Crystal; Symmetry; System; Functional; Result
trigonal Al3NiPt(11-20); P3m1; 6.2 Å thick; GGA-PBE; density of states within about 0.2 eV of the Fermi energy 0.488 states/eV per atom
orthorhombic PtRu2(001); Immm; 12.4 Å thick; GGA-PBE; density of states within about 0.2 eV of the Fermi energy 1.464 states/eV per atom
cubic ZnIrHfCa(110); F-43m; 7.0 Å thick; RPBE; density of states within about 0.2 eV of the Fermi energy 0.594 states/eV per atom
Au3AgIn; P3m1; (11-20) surface, 9.2 Å film; PBE+D4; density of states within about 0.2 eV of the Fermi energy 0.361 states/eV per atom
alpha-Ti(0001); P63/mmc; 4.6 Å thick; LDA; density of states within about 0.2 eV of the Fermi energy 1.879 states/eV per atom
orthorhombic Sn2CuAu; Imm2; -; r²SCAN; density of states within about 0.2 eV of the Fermi energy 0.313 states/eV per atom
TiP-type ZrAs(11-20); P63/mmc; 7.6 Å thick; r²SCAN; density of states within about 0.2 eV of the Fermi energy 0.540 states/eV per atom
tetragonal CuNiRu(110); I4mm; 7.3 Å thick; GGA-PBE; "density of states within about 0.2 eV of the Fermi energy 1.307 states/eV per atom; spin polarization near EF -2.81 %; maximum local spin moment 0.922 μB"